Calculated properties

When wurtzite-structure Ga0.75Sc0.25N with 2.08% of its cation sites occupied by Gd (0 GPa, Ga35Sc12GdN48 quasirandom supercell, single configuration) is calculated with LDA (remark: not checked against measurements), the k_t^2 is 8.3 %.

When the reaction In* + 3 Htfac(g) → In vacancy holding 3 H + In(tfac)3(g) (tfac = trifluoroacetylacetonate) at a top In atom (originally bonded to 5 O) on bare bixbyite In2O3(111) surface (1.78 nm² surface cell) is calculated with r2SCAN+rVV10 (remark: this method missed its lab check on which materials etch), the overall ΔE per removed atom is -1.27 eV.

When an O atom (bonded to 3 In and 1 Zn; to 2 In and 1 Zn without the defect; 3.91 Å from the defect) at an O vacancy (charge 0; the missing O was bonded to 3 In and 1 Ga; nearest metals In at 1.5 Å, Ga at 1.8 Å, In at 2.6 Å, In at 2.7 Å and Ga at 3.2 Å) in amorphous InGaZnO4 with a low mass density of 5.53 g cm⁻³ is calculated with LAK on r2SCAN geometries (remark: such values missed their lab check; a learned potential made the glass; includes a lasting rearrangement of the glass), the oxygen-17 quadrupolar coupling C_Q is -2.45 MHz.

When the 24 In atoms in amorphous In-Ga-Zn oxide (In:Ga:Zn = 2:3:1) (defect-free, quenched sample 2) is calculated with r2SCAN (remark: such values missed their lab check, which had only other elements; a learned potential made the glass), the average magnitude of the ¹¹⁵In quadrupole coupling constant C_Q over all In atoms is 191 MHz, the mean absolute ¹¹⁵In C_Q of the 9 InO5 sites is 190 MHz and the mean absolute ¹¹⁵In C_Q of the 14 InO6 sites is 191 MHz.